Computed values

Compound & Case & Method & Remark & Result \\
\hline
N_O in amorphous In-Ga-Zn-O (In:Ga:Zn = 2:1:1) & site: O, original coordination: 4 In (2.10, 2.17, 2.19, 2.38 Å) & HSE06 (relaxed in HSE06) & a learned potential made the glass; not checked against measurements, and a related check on crystals missed; one site in one model & (0/-1) level's depth below the conduction band minimum 1.13 eV; (0/-1) level relative to the valence band maximum 1.39 eV \\
+2 charged peroxide defect (self-trapped holes) in amorphous indium gallium zinc oxide (In:Ga:Zn = 5:1:6) & on atoms up to a few Å from an O site at the VB top, whose original bonds measured 1.96, 1.98 and 2.00 Å to Zn and 2.15 Å to In & hybrid DFT (HSE06) & a learned potential made the glass; not checked against measurements, and a related check on crystals missed; one site in one model & (+2/0) level's depth below the conduction band minimum 1.42 eV; (+2/0) level relative to the valence band maximum 0.80 eV \\
F on O's site in amorphous In-Ga oxide (In:Ga = 2:1) & at an O site originally bonded to Ga at 1.92 Å, Ga at 1.94 Å, In at 2.06 Å & DFT (r2SCAN) & a learned potential made the glass; not checked against measurements; one site in one model; includes a lasting rearrangement of the glass; in a larger cell the conduction band may take its electrons & (+1/-1) level's depth below the conduction band minimum -1.42 eV \\
substitutional chlorine impurity (Cl_O) in amorphous InGaZnO$_4$ prepared by melt quenching at 270 K/ps & O site, d(O–Zn) = 1.87, 1.98 Å and d(O–In) = 2.08, 2.22 Å in the pristine structure & DFT (r2SCAN) & a learned potential made the glass; not checked against measurements; one site in one model; includes a lasting rearrangement of the glass & (+1/-1) level's depth below the conduction band minimum -0.43 eV \\